Compound; System; Functional; Remark; Stable charge state with the Fermi level at the valence band maximum of bixbyite In2O3 [e]; q_stable (E_F = E_CBM of bixbyite In2O3) [e]
near-interface N_O defect in a-Al2O3/In2O3(001) (bixbyite); 2.5 Å away from interface 1, within the bixbyite In2O3; HSE06; "one site in one model; shallow levels aren't counted"; 3; -1